Simulation summary

Sc4PtIn3 in P4/mmm / r²SCAN / fastest magnon speed 27 km/s
LiMnO2 in Pmmn / r²SCAN / fastest magnon speed 26 km/s
Ti4MnPd in P4/mmm / r²SCAN / fastest magnon speed 20 km/s / slowest magnon speed 16 km/s
Ti2CrIn in P4/mmm / r²SCAN / fastest magnon speed 62 km/s / slowest magnon speed 48 km/s
CrMoO3 in R-3 / r²SCAN / fastest magnon speed 28 km/s / slowest magnon speed 15 km/s
Sc5Zn4In in P4/mmm / r²SCAN / fastest magnon speed 25 km/s
SmCoGa2 in Cmmm / r²SCAN / fastest magnon speed 170 km/s